DFT results

Calculations on the a-Sr0.5Ta0.5O1.07N0.46/4H-SiC heterojunction with r2SCAN with hybrid band edges (remark: a learned potential made the glass; this method failed a lab check: barrier for electrons) yield a conduction band offset (CBO, Sr0.5Ta0.5O1.07N0.46 minus 4H-SiC) of 0.248 eV.
With r2SCAN+rVV10 with HSE06 band edges, we obtain for the Mo (111)/1L arsenene junction (remark: the sheet didn't stay whole; this method failed a lab check: a barrier's change between two contacts, against spectra) an n-type SBH of 1.136 eV and a p-type SBH of 0.969 eV.
Calculations on P63/mmc Mo2GaC(0001) on Pmc21 InGaN2(100) [wurtzite (11-20)] with r2SCAN+rVV10 (remark: this method failed a lab check: work of separation) yield a work of separation of 3.39 J m⁻².
Calculations on Zr(0001) on CaWO4(001) (scheelite structure) with r2SCAN+rVV10 with HSE06 band edges yield an n-type SBH of 1.12 eV.
With r2SCAN+rVV10, we obtain for Ta-ended TaN (10−11) (tungsten carbide structure) with a Ni (001) overlayer a work of separation of 4.72 J m⁻², a work of adhesion Wad (at most 2γ_metal) of 4.72 J m⁻², a contact angle of 52 ° and an equilibrium interface separation deq of 2.01 Å.
Calculations on the AlGaSb2 (110)/Tm interface with r2SCAN yield an interface energy per unit area of -1.98 J m⁻².
With r2SCAN+rVV10, we obtain for IrO2 (100) with a HfMo2 (110) overlayer a work of separation of 5.67 J m⁻², a minimum interfacial distance of 1.98 Å and a work function of HfMo2 minus that of IrO2 of -2.16 eV.
With r2SCAN with HSE06 band edges, we obtain for the 6H-SiC (000-1)/Nb3Os interface (remark: this method failed its lab check) an n-type SBH of 0.76 eV and a p-type SBH of 2.15 eV.
With r2SCAN+rVV10, we obtain for ZrGeO4 (001) with a FeNi3 (100) overlayer a minimum interfacial distance of 1.94 Å and an interfacial dipole of 0.59 eV.
With r2SCAN with HSE06 band edges, we obtain for Pd3B on GaAs(001) (remark: this method failed its lab check) an n-type SBH of 0.69 eV and a p-type SBH of 0.54 eV.
Calculations on YNiBi (100) with a hexagonal CdS (10-10) overlayer with r2SCAN+rVV10 with HSE06 band edges yield an Ev(CdS) - Ev(YNiBi) of -2.52 eV and an Ec(CdS) - Ec(YNiBi) of -0.54 eV.
Calculations on SrO (001) (rock salt type) with a Rh (111) overlayer with r2SCAN+rVV10 (remark: this method failed a lab check: a work of adhesion's change between two substrates) yield a work of separation of 1.07 J m⁻², a work of adhesion Wad (at most 2γ_metal) of 1.07 J m⁻² and a contact angle of 127 °.
With r2SCAN, we obtain for Al in hcp Co at 800 K a grain-boundary segregation free energy ΔG_seg of -0.147 eV, a GB segregation energy at the energetically preferred site of -0.228 eV and a ΔV per solute atom of 2.533 Å3.
Calculations on crystalline WC deposited on a-HfSiO4, with 4.5 O/nm² at the interface with r2SCAN (remark: a learned potential made the glass) yield a Φm of the separated electrode of 5.990 eV.
With HSE06 with spin–orbit coupling, we obtain for Ge0.53125Si0.46875/Ge0.1875Si0.8125 on a (001) Si0.75Ge0.25 substrate an Ec(Si0.8125Ge0.1875) - Ec(Si0.46875Ge0.53125) of -0.201 eV, an Ev(Si0.46875Ge0.53125) - Ev(Si0.8125Ge0.1875) of 0.329 eV, a theoretical band gap Eg of Ge0.53125Si0.46875 of 0.879 eV and a theoretical band gap Eg of Ge0.1875Si0.8125 of 1.007 eV.
With r2SCAN+rVV10, we obtain for P63/mmc MgMoN2(10-12) on Pbam PbZrO3(001) a work of separation of 2.09 J m⁻², a minimum interfacial distance of 2.03 Å and an interfacial dipole of 1.17 eV.
Calculations on Pb replacing Ge or Si at the interface between Si0.75Ge0.25 and the Si(001) substrate (at a coverage of 0.84 × 10¹⁴ atoms cm⁻²) with r2SCAN (remark: the alloy is an ordered stand-in) yield an E(impurity at interface) − E(impurity in bulk Si) of -0.03 eV, an interface segregation energy with respect to a bulk-like site in Si0.75Ge0.25 of -0.01 eV and a change in the band discontinuities (Si0.75Ge0.25 minus silicon) of 0.00 eV.
Calculations on 1L-MoS2/1L-HfSeS with HSE06 with r2SCAN's spin-orbit shift yield a theoretical band gap Eg of HfSeS of 1.411 eV and a theoretical band gap Eg of MoS2 of 2.074 eV.
With r2SCAN+rVV10, we obtain for RbCl (100) with a cubic ZrO2 (110) overlayer a work of separation of 0.45 J m⁻², a minimum interfacial distance of 2.73 Å and an interfacial dipole of 0.98 eV.
Calculations on type-A NiSi2(111)/Si(111) interface with Sb substituted for Si (at a coverage of 1.95 × 10¹⁴ atoms cm⁻²) with HSE06 (remark: a nearly equal site gives another shift; a lone dopant may differ; an idealized interface; the same calculation in r2SCAN failed its lab check) yield a Schottky barrier height for electrons, φBn of 0.40 eV and a p-type Schottky barrier height of 0.75 eV.
With r2SCAN, we obtain for AgTc on amorphous HfO2 (remark: a learned potential made the glass) a Φm of the separated electrode of 4.124 eV and a rigid work of separation of 0.693 J m⁻².
With r2SCAN+rVV10, we obtain for CaMnO3 (010) with an Ir (100) overlayer (remark: this method failed a lab check: work of separation) a work of separation of 2.84 J m⁻².
With r2SCAN+rVV10 with HSE06 band edges, we obtain for Cu2ZnSiS4 (010) with a HfS2 (0001) overlayer an Ev(HfS2) - Ev(Cu2ZnSiS4) of -0.83 eV and an Ec(HfS2) - Ec(Cu2ZnSiS4) of -1.68 eV.
With r2SCAN+rVV10, we obtain for AgInO2 (01-12) with a BaAl2Te4 (100) overlayer a work of separation of 0.44 J m⁻², a minimum interfacial distance of 2.77 Å and an interfacial dipole of 0.54 eV.
Calculations on Sr-ended SrHfO3 (101) (orthorhombic perovskite type) with a Rh (001) overlayer with r2SCAN+rVV10 with HSE06 band edges yield an n-type SBH of 2.76 eV.
Calculations on the Ge (111)/CoAl interface with r2SCAN with HSE06 band edges (remark: this method failed its lab check) yield an n-type SBH of 0.30 eV and a p-type SBH of 0.35 eV.
With r2SCAN+rVV10, we obtain for BaAg5 (0001) with an In (101) overlayer a work of separation of 1.59 J m⁻², a minimum interfacial distance of 2.91 Å and a work function of In minus that of BaAg5 of -0.23 eV.
With r2SCAN+rVV10 with HSE06 band edges, we obtain for P21/m V2O5(001) on I-42d MgGeAs2(100) an Ev(V2O5) - Ev(MgGeAs2) of -2.41 eV and an Ec(V2O5) - Ec(MgGeAs2) of -1.09 eV.
Calculations on CuFe deposited on a-Al2O3 with r2SCAN with HSE06 band edges (remark: a learned potential made the glass; doubtful) yield a p-type SBH of 4.321 eV.
With r2SCAN, we obtain for the Si (001)/CaSi interface, with Pt segregated at the interface an interface energy per unit area of 0.26 J m⁻².
Calculations on Pnma Co2Si(101) on P21/c La2Si2O7(001) with r2SCAN+rVV10 with HSE06 band edges (remark: this method failed a lab check: a barrier's change between two metals on one substrate) yield an n-type SBH of 2.82 eV and a p-type SBH of 4.13 eV.
With r2SCAN+rVV10 with HSE06 band edges, we obtain for a RuO2 (110) contact to K2PdCl6 (100) (remark: this method failed a lab check: a barrier's change between two metals on one substrate) an n-type SBH of 0.37 eV and a p-type SBH of 1.77 eV.